1. I₂Zn (P6₃mc): r2SCAN+D4 formation energy from the elements -0.5 eV/atom [expt.: I2Zn (I41/acd): formation enthalpy -208 kJ/mol, or -0.7186 eV/atom (298 K)]
2. TaMn6Ir6 (Cmmm): DFT-r2SCAN formation energy from the elements -0.5 eV/atom
3. Mo₃S₄Se₂ (Cmcm): DFT-r2SCAN formation energy from the elements -0.9 eV/atom
4. CdGe2O5 (C2/c): DFT-r2SCAN formation energy from the elements -1.7 eV/atom